First-principles data

Pd<sub>5</sub>Co<sub>4</sub>Fe (Pmmm) by PET-OMat-S (machine-learned potential) → bulk modulus 151 GPa
Z phase (CrNbN), (110) face, 10.6 Å slab by r2SCAN → electronic density of states near the Fermi level (within about 0.2 eV) 0.392 states/eV per atom
Sr<sub>4</sub>SbAs (P4/mmm), Ba at the Sr position (Ba<sub>Sr</sub>), site fraction 1/16 by PBEsol → substitution energy E<sub>sub</sub> 0.01 eV
TlAg<sub>2</sub>AsS<sub>4</sub> (I222), (100) face, 10.0 Å slab by LDA (remark: doubtful: this method may have relaxed the cell to another structure than the given one) → conduction band minimum below the vacuum level 4.71 eV
MgBrAt (C2/m), sheet, 1 monolayer by LDA (VWN) (remark: doubtful) → harmonic average of the effective mass of holes over crystal directions 0.400 mₑ
Ta2Nb3VC3 (P3m1), Cr substituting for V, 1 in 4 by WC → electronic density of states near the Fermi level (within about 0.4 eV) 0.478 states/eV per atom
In3Ga2AsSb4 (Cm), (010) surface, 8.9 Å film by HISS → conduction band minimum below the vacuum level 3.78 eV
Na<sub>2</sub>KCsTe<sub>2</sub> (P-3m1), (10-10) face, 18.5 Å slab by HSE06 → surface energy σ 0.47 J m⁻²